crystal, symmetry, system, functional, remark, result
trigonal Fe2Co3Pd3, "P3m1, No. 156", "Li_{Pd} center (next to 6 Co and 6 Pd), 8.33% Li", HISS, -, DOS near EF (about ±0.4 eV) 0.265 states/eV per atom; spin polarization near the Fermi level -34.31 %; total spin magnetic moment of the cell 54.36 Bohr magnetons; largest atomic spin magnetic moment 3.477 Bohr magnetons
trigonal dititanium nitride, "P-3m1, No. 164", "Ti_{i} (q = 0) center, 27-atom cell", hybrid DFT (HSE06), -, DOS near EF (about ±0.4 eV) 0.484 states/eV per atom
orthorhombic LaNi2SbC, "Cmcm, No. 63", -, DFT (r2SCAN), -, DOS near EF (about ±0.4 eV) 0.718 states/eV per atom; polycrystalline shear modulus in the Voigt-Reuss-Hill approximation 48.48 GPa; E_Hill 126.2 GPa; Voigt-Reuss-Hill Poisson ratio ν_VRH 0.301; polycrystalline longitudinal sound velocity 4.723 km s⁻¹; vt (polycrystal) 2.520 km s⁻¹
HfZr3N2, Cmmm, "neutral H interstitial, 24-atom cell", DFT (r2SCAN), -, DOS near EF (about ±0.4 eV) 0.391 states/eV per atom
monoclinic Pt5Ni3Cu8, "C2/m, No. 12", "Au_{Pt} center (site 1 of 3), 1 in 15", hybrid DFT (HSE06), -, DOS near EF (about ±0.4 eV) 0.358 states/eV per atom
layered perovskite distrontium ruthenate, "I4/mmm, No. 139", "As_{O} center (next to 1 Ru), 1 in 20", SG4, -, DOS near EF (about ±0.4 eV) 0.596 states/eV per atom
SrW4O12, Im-3m, "neutral C interstitial, 34-atom cell", DFT (r2SCAN), doubtful: the cell's symmetry or starting geometry may have kept it from a lower structure, DOS near EF (about ±0.4 eV) 0.355 states/eV per atom
hexagonal MoAl5, "P6322, No. 182", "Zr_{Mo} center, 1 in 8", hybrid DFT (HSE06), -, DOS near EF (about ±0.4 eV) 0.159 states/eV per atom
Ba2Pt3PdGa4, C222, -, r2SCAN+SOC, -, DOS near EF (about ±0.4 eV) 0.505 states/eV per atom
tetragonal Ta8Mo, "I4/mmm, No. 139", "C_{i} (q = 0) center, 27-atom cell", DFT (r2SCAN), doubtful, DOS near EF (about ±0.4 eV) 1.013 states/eV per atom
monoclinic CaMg11Pd, "C2/m, No. 12", "Cd_{Mg} center (next to 10 Mg), 4.55% Cd", optB88-vdW, -, DOS near EF (about ±0.4 eV) 0.448 states/eV per atom
orthorhombic SnSi3CGe3, "Pmm2, No. 25", -, DFT (r2SCAN), -, DOS near EF (about ±0.4 eV) 0.124 states/eV per atom